RuPtGaGe (space group F-43m)
functional: GGA-PBEsol
lowest optical phonon frequency at Γ (imaginary shown as negative): 122.0 cm-1

ordered Cd0.8Zn0.2Te (space group R3m)
functional: HSE06
remark: without LO-TO splitting
ω_max(Γ): 182 cm-1